Computed values

[HSE06] monoclinic HfO2 (space group P21/c), Os on Hf's site, charge +1, spin 3/2, about C1 symmetry: net spin on all the Hf atoms = 0.05 electrons, net spin on all the O atoms = 0.82 electrons, net spin on all the Os atoms = 2.13 electrons